With LAK on r2SCAN geometries, we obtain for an O atom (bonded to 2 In, 1 Ga and 1 Zn; to 2 In and 1 Ga without the defect; 3.72 Å from the defect) at interstitial H (charge +1; as a hydroxyl; nearest metals Ga at 2.4 Å, Ga at 2.5 Å, Ga at 2.6 Å, In at 2.8 Å and Zn at 2.8 Å) in amorphous InGaZnO_x (In/Ga/Zn molar ratio 2/3/1) (remark: such values missed their lab check; a learned potential made the glass) a NQCC C_Q for ¹⁷O of 3.68 MHz.
Calculations on Mo(Ti) in rutile TiO2 (total magnetization (μB): 0 for q = +2, 1 for q = +1) with HSE (remark: depends on the cell's size) yield a (+2/+1) charge transition level above the VBM of 2.24 eV and a (+2/+1) charge transition level below the CBM of 1.18 eV.
Calculations on the reaction Rh(hfac)(CO)2* → Rh(CO)2* + hfac* on Rh(111) precovered with 2.5 I per nm² (1.57 nm² cell, hfac: hexafluoroacetylacetonate) with optB88-vdW//rev-vdW-DF2 (remark: this method puts whole depositions too far uphill; a ligand is bound by another atom than usual) yield a reaction energy at infinite separation of the adsorbed species of 0.04 eV.
With rev-vdW-DF2 + harmonic transition-state theory, we obtain for outward diffusion of Cl at the Ni/Si-terminated NiSi(111) surface (axes b < a < c, 1.3 Cl atoms/nm², from its most stable site 2.15 to 4.3 Å deep to that on the surface) (remark: not checked against measurements; a whole plane shifted sideways, so it may depend on the slab's size; metastable, as a structure with a displaced host atom lies over 1 eV lower; rough, as the saddle is mainly a motion of other atoms; the saddle leads to a state with a displaced host atom; almost no barrier, so only a formal rate) a log₁₀[k(200 °C)/s⁻¹] of 12.4, a log₁₀[k(300 °C)/s⁻¹] of 12.4 and a log₁₀[k(400 °C)/s⁻¹] of 12.4.
Calculations on the band of the bend of NH bonded to two Si (the 2nd highest in wavenumber of 4 such; one mode per cell) at the reacting site after the step N-H* + SiCl4 → N-SiCl3* + HCl on (0001) face of beta-Si3N4 carrying 6.0 NH2 sites and 6.0 NH sites per nm² (slab model with a cell area of 1.5 nm²) with r2SCAN+rVV10 (remark: such values missed their lab check in r2SCAN+rVV10; the product may have lower forms) yield a harmonic frequency of 1226 1/cm and a harmonic vibrational frequency upon H-to-D isotopic substitution of 1013 1/cm.
With HSE06 ΔSCF on r2SCAN geometries, we obtain for S on C's site next to S on C's site in C in Fd-3m (charge +2, atom: S with 3 C at 1.66 Å and 1 S at 2.22 Å, part of the defect) (remark: such values missed their lab check, which had only other elements; one k-point can split like atoms by about 0.3 eV) a S 2p XPS chemical shift vs. S on the C site (q = +2) of -3.49 eV.
With transition-state theory with Eckart tunneling on ωB97M-V//ωB97X-D3(BJ), we obtain for the gas-phase protolysis Mo(CH2CHCH2)Cp(CO)2 + H2O2 → Mo(OOH)Cp(CO)2 + CH3CHCH2 (remark: this method missed its lab check on rates; part of the path wasn't followed, so the barrier may be higher) a log10 of the ratio of reaction rate to collision rate at 100 °C in the high-pressure limit of -17.7, a log10 of the ratio of reaction rate to collision rate at 200 °C in the high-pressure limit of -15.1, a log10 of the ratio of reaction rate to collision rate at 300 °C in the high-pressure limit of -13.3 and a log10 of the ratio of reaction rate to collision rate at 400 °C in the high-pressure limit of -12.0.
With rev-vdW-DF2, we obtain for SiCl3 adsorbed on Si-terminated Mo3Si(110) precovered with 8.9 C per nm² (1.35 nm² cell) (remark: the surface itself rearranges; an adsorbed state may be short-lived; may include a further rebuilding of the surface) a q_Bader(ads) of -0.25 e, a work function change upon adsorption, ΔΦ of 0.27 eV and a highest harmonic wavenumber of the adsorbate of 544 1/cm.
Calculations on S(O)-V(Ga) in β-Ga2O3 (Ga site with 4 O neighbours at a mean 1.84 Å and O site with 3 Ga neighbours at a mean 1.87 Å, magnetic moment 1 μ_B at q = +2 and 0 μ_B at q = +1, metastable configuration at q = +1) with r²SCAN (remark: it has rearranged away from the named sites; one charge is never the lowest (negative U); the same atoms are lower as another defect) yield a ΔQ (+2/+1) of 4.28 amu^½ Å and a maximum atomic displacement between charge states +2 and +1 of 0.33 Å.
Calculations on the band of the torsion of OH bonded to Si (one mode per cell) at the reacting site before the step O-MoCl4* + BEt3 → O-MoEtCl3* + BEt2Cl (earlier: MoCl5 binds at O-H and loses Cl as HCl) on (101)-oriented alpha-cristobalite SiO2 with 4.9 Q3 Si-OH surface sites per nm² (slab model with a cell area of 1.6 nm²) with GGA-PBEsol (remark: not checked against measurements) yield an IR band intensity per simulation cell (electric field along the surface normal) of 0.2 km/mol.
With ωB97X-D3(BJ), we obtain for the transition state of the gas-phase oxidative addition Ru(Me-amd)2(CO) + N2H4 → Ru(Me-amd)2(NH2)2(CO) (singlet path; Me-amd: N,N'-dimethylacetamidinate) (remark: spin-contaminated) an imaginary frequency ν‡ (absolute value) of 1614 1/cm, a net charge of the first reactant fragment from Hirshfeld population analysis of 0.08 e and a magnitude of the summed atomic spin populations of the first reactant of 0.48.
With transition-state theory with Eckart tunneling on PW6B95-D3(BJ)//ωB97X-D3(BJ), we obtain for the gas-phase reaction Ga(C2H5)2F + HF → Ga(C2H5)F2 + C2H6 (remark: the same calculation in ωB97M-V missed its lab check on rates) a log10 of the high-pressure-limit rate constant (cm³ molecule⁻¹ s⁻¹) at 100 °C of -17.1, a log10 of the high-pressure-limit rate constant (cm³ molecule⁻¹ s⁻¹) at 200 °C of -16.3, a log10 of the high-pressure-limit rate constant (cm³ molecule⁻¹ s⁻¹) at 300 °C of -15.7 and a log10 of the high-pressure-limit rate constant (cm³ molecule⁻¹ s⁻¹) at 400 °C of -15.2.
Calculations on monolayer CdCl2 on monolayer SnSe2 in antiparallel AbC BaC stacking (stacking written from the bottom layer up, anion sites capitalized, lattice mismatch fully accommodated by strain) with HSE06-D3(BJ) on r2SCAN+rVV10 geometries (remark: not checked against measurements; sensitive to the layer spacing, which this method didn't relax) yield an energy difference relative to the AbC AcB stacking configuration of 0.64 meV per unit cell.
Calculations on Al0.75Sc0.25N:Ca,Si (2.08 and 2.08 cat%, respectively), layered hexagonal structure with the layers fixed flat (fully relaxed, single Al34Sc12SiCaN48 SQS) with r2SCAN+rVV10 yield an effective coordination number of aluminum of 4.6, an average first-shell bond length of Al of 1.972 Å, an effective coordination number of scandium of 4.8, an average first-shell bond length of Sc of 2.103 Å, an effective coordination number of calcium of 4.9 and an average first-shell bond length of Ca of 2.217 Å.
With DD-PBE0 on HSE06 geometries, we obtain for N(O)-Zn(Sn) in rutile SnO2 in P42/mnm, No. 136 (charge -2, spin 1/2, about C2v symmetry, nucleus: O with 3 Sn at 2.02 to 2.10 Å, 2.7 Å from the atom with the most spin) an isotropic ¹⁷O hyperfine constant A_iso of 8.29 MHz, an anisotropic ¹⁷O hyperfine coupling constant b (A∥ = a + 2b) of -1.18 MHz, an electric quadrupole interaction constant eQV_zz/h of O-17 of 6.05 MHz and a N↑ − N↓ in the atom's Voronoi cell of -0.001 electrons.
With HSE, we obtain for Al(Hf)-W(Hf) in HfZrO4 in Pc, No. 7 (polar orthorhombic phase, Hf and Zr in alternate (001) planes, charge -2, spin 3/2, about C1 symmetry, nucleus: Zr with 7 O at 2.05 to 2.29 Å, 3.42 Å from the atom with the most spin) (remark: hardly checked against measurements for such a metal; the isotropic part lacks core polarization) a ⁹¹Zr anisotropic hyperfine coupling constant b (A∥ = a + 2b) of -0.31 MHz.
With r2SCAN+rVV10, we obtain for a surface O atom (bonded to 2 Ga, and to Sn of the adsorbate; 1.6 Å below the adsorbate-free surface's top heavy atom) beside the adsorbed product of the step O-SnBr3* + H2O → O-SnBr2(OH)* + HBr (earlier: SnBr4 binds at O-H and loses Br as HBr) on InGaZnO4 (amorphous, 6.9 surface OH per nm²) (θ = 0.86 nm⁻²) (remark: one small patch, and a learned potential made the glass; the surface is metastable, as it has a lower form; the product may have lower forms) a d_min(O–Ga) of 1.81 Å, a length of the longest oxygen–gallium bond of 1.87 Å and a substrate–adsorbate bond distance d(O–Sn) of 2.13 Å.
Calculations on an O atom (bonded to 1 In and 2 Ga; 2.63 Å from the defect) at interstitial H (charge -1; as a hydroxyl; nearest metals Ga at 2.5 Å, Ga at 2.5 Å, Ga at 2.5 Å, Ga at 2.6 Å and In at 2.8 Å) in amorphous In-Ga-O with In:Ga = 1:2 with r²SCAN (remark: not checked against measurements; a learned potential made the glass; metals trap two of the electrons, and in HSE06 such forms are almost never as stable as charge +1; includes a lasting rearrangement of the glass; without the cell's charged background, about 0.2 eV higher per unit of positive charge; with the core hole its sign may differ) yield a ΔEB(O 1s, initial state) with respect to the pristine-film O average of -0.71 eV and an O 1s BE shift (initial state only, same atom, defective minus pristine) of -0.22 eV.
With ωB97X-D3(BJ), we obtain for the protolytic cleavage of a ligand from InCl3 by (CH3)3CNH2 yielding In((CH3)3CNH)Cl2 and HCl in the gas phase a distance between the newly bonded In and N atoms in the first product of 1.99 Å, a Mayer bond index for the In-N bond formed in the first product of 1.10, a Hirshfeld atomic charge of indium in product 1 of 0.64 e, a length of the newly formed H–Cl bond in the second product of 1.28 Å and a Mayer bond order (MBO) of the newly formed H–Cl bond in the second product of 0.99.
With HSE06 ΔSCF on r2SCAN+rVV10 geometries, we obtain for a C atom (bonded to H, N and 2 C; one of 2 alike) of intact adsorbed SiH3(NiPr2) on clean (10-10) surface of GaN (θ = 1.01 nm⁻²) (remark: its lab check passed, but had no case like this; at best metastable, as a reacted form is lower) a C 1s BE (vs. E_vac of the adsorbate-free surface, one-point calibration to experiment) of 291.37 eV.
Calculations on NF3 on hydroxylated bixbyite In2O3(111) with 3.4 bridging OH per nm² (coverage 0.56 per nm², reacted: split into NO (with O from the surface, on O) and 3 × F (on In), 3 F-N bonds opened) with RPBE-D3//r2SCAN+rVV10 (remark: not checked against measurements; other products may be lower) yield a reaction energy for chemisorption from the gas, with reaction at the surface (negative = exothermic) of -4.66 eV.
With r²SCAN, we obtain for K diffusion via vacancies in hexagonal TaN in P-6m2, No. 187 (on the Ta sublattice, in a pair with one Ta vacancy) (remark: this method missed its lab check; a structure wasn't relaxed in its final electronic state) an activation energy of diffusion at a fixed vacancy concentration of 2.91 eV.
Calculations on a Ga atom (bonded to 5 O; 2.05 Å from the defect) at an O vacancy (charge 0; the missing O was bonded to 3 Ga and 1 Zn; nearest metals Ga at 1.6 Å, Ga at 1.8 Å, Ga at 2.1 Å, Zn at 2.7 Å and Ga at 3.5 Å) in amorphous Ga-Zn-O with Ga:Zn = 5:1 with r²SCAN (remark: such values missed their lab check; a learned potential made the glass) yield a C_Q (e²qQ/h) of ⁷¹Ga of -13.6 MHz and an asymmetry parameter of the nuclear quadrupole interaction of 0.82.
Calculations on the bound Cl–vacancy pair, with the vacancy on the Hf site, in cubic HfC in Fm-3m, No. 225 (Cl surrounded by 5 Hf and 5 C, with matrix C pushed off the regular sites) with RPBE on rescaled r2SCAN geometries (remark: not checked against measurements; the lone vacancy reconstructs, with host C displaced off the lattice sites) yield an interstitial Cl–vacancy binding energy without zero-point correction (positive = attractive) of 5.94 eV and a vacancy trap binding energy for the chlorine interstitial (attraction positive, r2SCAN ZPVE included) of 5.95 eV.